Calculated properties

monoclinic ordered Cd0.75Hg0.25F2 (Pm, #6) by GGA-PBEsol → low-frequency dielectric constant 13
In3Al4P7 (R3m), +1.2% uniaxial strain along [1-100] by GGA-PBEsol → low-frequency dielectric constant 12
MgZn5O6 (P3m1) by GGA-PBEsol (remark: doubtful) → low-frequency dielectric constant 9
orthorhombic HgCd2MgS4 (Amm2, #38) by GGA-PBEsol (remark: doubtful) → low-frequency dielectric constant 11
Ba3SiSe5 (I4/mcm) by r2SCAN+D3(BJ) → low-frequency dielectric constant 15
SiC2N4 (Pn-3m), at 1 GPa by GGA-PBEsol → low-frequency dielectric constant 5
rhombohedral PbPdF6 (R-3, #148), (0001) biaxial strain, ε = -2% by r²SCAN → low-frequency dielectric constant 10
orthorhombic AgZnCsSe2 (Cmme, #67) by r²SCAN → low-frequency dielectric constant 10
alpha-elemental boron (R-3m, #166), uniaxial strain ε = +0.75% along [11-20] by GGA-PBEsol → low-frequency dielectric constant 10 [measured: unstrained B (β-B, R-3m): static permittivity = 13 (at 0.5 MHz)]
trigonal TlRbS (P3m1, #156) by GGA-PBEsol → low-frequency dielectric constant 10
monoclinic ordered ZnSe0.5S0.5 (Cm, #8) by GGA-PBEsol → low-frequency dielectric constant 9
tetragonal TlRb4F5 (I4, #79) by GGA-PBEsol → low-frequency dielectric constant 12
trigonal K2CsCl3 (P-3m1, #164) by r²SCAN → low-frequency dielectric constant 5
trigonal CaGeSeO6 (P312, #149) by r²SCAN → low-frequency dielectric constant 10
triclinic AlAgSiTeSe3 (P1, #1) by GGA-PBEsol → low-frequency dielectric constant 11
rhombohedral SnInAlSrO6 (R3, #146), (11-20) biaxial strain, ε = -1% by GGA-PBEsol → low-frequency dielectric constant 10
tetragonal La2SrTe2F4 (I4/mmm, #139), using the SrLa2Se2F4 cell parameters by r²SCAN (remark: doubtful) → low-frequency dielectric constant 12
tetragonal GaAuS2 (P4_2/m, #84) by GGA-PBEsol → low-frequency dielectric constant 6
AlGaN2 (R3m), -0.8% biaxial strain in the (0001) plane by GGA-PBEsol → low-frequency dielectric constant 9
SrBi2O6 (P-31m), at 12 GPa by r²SCAN → low-frequency dielectric constant 12
orthorhombic RbCN (Pmmn, #59), using the KCN cell parameters by LDA → low-frequency dielectric constant 4
LaLu3Se4F4 (Imm2) by GGA-PBEsol → low-frequency dielectric constant 14
tetragonal Al2SrTe4 (P4/nbm, #125) by GGA-PBEsol → low-frequency dielectric constant 12
rhombohedral SrBaRbO6I (R3, #146), using the CsBaSrO6I cell parameters by r²SCAN → low-frequency dielectric constant 9